[HSE] hafnon (hafnium(IV) silicate), Si_Hf-N_O, charge -2, spin 1/2, about C1 symmetry, nucleus: O with 2 Si at 1.64 to 1.77 Å and 1 Hf at 2.31 Å, 1.77 Å from the atom with the most spin: p-orbital spin population in the atom's PAW sphere = 0.033 electrons
[HSE] beta-gallium sesquioxide, Li_Ga-C_O, charge +1, spin 1/2, on the Ga site with 6 O at a mean 2.00 Å and the O site with 4 Ga at a mean 2.01 Å, about Cs symmetry, nucleus: O with 1 C at 1.39 Å and 1 Ga at 1.90 Å, 1.39 Å from the atom with the most spin, mean of 2 alike (remark: this charge is never the stable one): p-orbital spin population in the atom's PAW sphere = 0.060 electrons